thulium trihydride in P6_3/mmc by SevenNet-l3i5 (machine-learned potential) => average volume per atom 9.0 Å3/atom
NiC2N2Se2 in C2/m by rev-vdW-DF2 => average volume per atom 17.3 Å3/atom